* reaction RuF2Cl(g) → RuF2(g) + Cl(g): PBE0-D3(BJ)//ωB97X-D3(BJ) (remark: not checked against measurements) bond dissociation energy D_0 2.52 eV
* the reaction CH3NCH2CHN(CH3)CH3* → CH3NCH2CHN(CH2)CH3* + H* on Ni/Si-terminated NiSi(111): optB88-vdW//rev-vdW-DF2 (remark: not checked against measurements) reaction energy relative to isolated adsorbed species, without coadsorbate interactions -0.15 eV
* gas-phase reaction TiMe(OMe)3 → Ti(OMe)3 + Me: r2SCAN-D4//PBE0-D3(BJ) reaction enthalpy for bond cleavage at 298 K 240.7 kJ mol⁻¹
* zincblende GaAs, Ga-site P, charge-neutral: HSE06 (remark: from a small supercell, whose images affect the defect strongly; the force constants are rough) P–As stretching force constant for the 4 nearest As neighbors 3.2 eV/Å²
* indium zinc oxide (amorphous, 1 In per 1 Zn), In atom (neighbours O at 2.08, 2.18, 2.22 and 2.24 Å; H at 1.80 Å; nearest metal Zn at 3.00 Å; 1.8 Å from the defect) at an O vacancy holding two H (charge 0; as two H on metals; the missing O was bonded to 2 In and 1 Zn; nearest metals Zn at 1.9 Å, In at 2.0 Å, In at 2.1 Å, In at 3.1 Å and In at 3.4 Å): LAK ΔSCF on r2SCAN geometries (remark: not checked against measurements; a learned potential made the glass; includes a lasting rearrangement of the glass) In 3d XPS binding energy shift vs. the mean over In atoms in the defect-free film 0.17 eV
* non-crystalline HfO2 on top of a single WSe2 monolayer, Hf atom (bonded to 1 F at 1.91 Å and 7 O at 2.06 to 2.66 Å; bonded to the added F; 2.7 Å into the amorphous HfO2 from the interface) at an O dangling bond (backed by one Hf) with F in place of the O (charge 0; 1.3 Å into the amorphous HfO2 from the interface) in a stack: r2SCAN ΔSCF on HSE06+D3(BJ) geometries (remark: atoms' shifts narrowly missed their lab check; one small model of the interface; the frozen core made Hf's shifts 21% too large in test molecules) E_B(Hf 4f, with defect) − E_B(Hf 4f, same atom without defect) 0.33 eV
* atomic F adsorbed on TiN(111), with a full layer of O in the places of the next N, and H on one O in three, coverage 1.08 per nm²: rev-vdW-DF2 (remark: not checked against measurements; an idealized termination; a bond of the surface opens) adsorption energy, defined as E(adsorbate/surface) − E(surface) − E(free adsorbate) -4.41 eV, adsorption energy with respect to 1/2 F2(g) -3.23 eV
* InSb-I, In-site Zr: r2SCAN+rVV10 zirconium Bader net charge at a total defect charge of +1 1.58 e